Calculations on the RhO2/ZnS (001) contact with DFT-r2SCAN yield an interface energy of -0.05 J/m².

Calculations on an orthorhombic SrY2O4 (001)/cubic BaTe (100) stack with r2SCAN+rVV10 with HSE06 band edges yield a valence offset (film less substrate) of -1.97 eV and a conduction offset (film less substrate) of 1.29 eV.

Calculations on crystalline Ru3Re on amorphous HfO2 with 7 O/nm² between them with DFT-r2SCAN (remark: a learned potential made the glass; this method failed its lab check) yield an effective work function of 5.320 eV.

Calculations on an a-Nb0.8Mg0.2O1.6N0.4/GaN gate stack with r2SCAN with hybrid band edges (remark: a learned potential made the glass) yield a hole barrier of 0.242 eV.

Calculations on tetragonal BaSrTi2O6 (100) [perovskite (110)] on an orthorhombic Bi2Al4O9 (010) substrate with r2SCAN+rVV10 yield a shortest distance across of 2.30 Å.

Calculations on an a-Zn0.7Sc0.3O0.7N0.3/4H-SiC gate stack with r2SCAN with hybrid band edges (remark: a learned potential made the glass) yield a hole barrier of 0.825 eV.

With r2SCAN+rVV10, we obtain for the Ag (111)/MgF2 (110) (rutile type) interface (remark: this method failed a lab check: a work of adhesion's change between two substrates) a work of separation of 0.49 J/m², a work of adhesion (at most twice the metal's surface energy) of 0.49 J/m² and a contact angle of 127 degrees.

With r2SCAN+rVV10, we obtain for tetragonal CuInSe2 (101) on a tetragonal CuAlSe2 (101) substrate, fit 3 a work of separation of 0.54 J/m², a shortest distance across of 2.38 Å and an interface dipole of -0.30 eV.

Calculations on P41212 TeO2(110) on I41/a CaZnF4(112) with r2SCAN+rVV10 with HSE06 band edges yield a valence offset (film less substrate) of 3.14 eV and a conduction offset (film less substrate) of -0.56 eV.

With r2SCAN+rVV10, we obtain for Fm-3m NbN(100) on I4/mmm WSi2(001) a work of separation of 3.63 J/m², a shortest distance across of 1.78 Å and a contact potential of -1.38 eV.

With r2SCAN with HSE06 band edges, we obtain for the Ni2In3/InP (001) contact (remark: this method failed its lab check) an electron barrier of 0.42 eV and a hole barrier of 0.92 eV.

With r2SCAN+rVV10, we obtain for the Cu (001)/Nb2O5 (100) (B-type pentoxide type) interface (remark: this method failed a lab check: a work of adhesion's change between two substrates) a work of separation of 1.06 J/m², a work of adhesion (at most twice the metal's surface energy) of 1.06 J/m² and a contact angle of 119 degrees.